Compound; Functional; Result
one zirconium atom incorporated on the aluminum sublattice of IrAl at 2.2 Å below the Al/Ir-terminated (110) face; rev-vdW-DF2; "vertical offset of Zr above the highest atoms of the clean substrate -2.13 Å; deviation of the zirconium atom from the regular lattice position 0.12 Å; distance between Zr and the closest Ir atom 2.60 Å; distance between Zr and the closest Al atom 2.97 Å; atoms-in-molecules (AIM) charge of zirconium 1.63 e; maximal displacement magnitude among host atoms 0.21 Å"
one Zr atom filling a single Sc vacancy 0.2 Å beneath the Al/Sc-terminated (111) facet of Al3Sc; rev-vdW-DF2; "vertical offset of Zr above the highest atoms of the clean substrate -0.34 Å; deviation of the zirconium atom from the regular lattice position 0.10 Å; distance between Zr and the closest Al atom 2.78 Å; atoms-in-molecules (AIM) charge of zirconium 0.76 e; maximal displacement magnitude among host atoms 0.03 Å"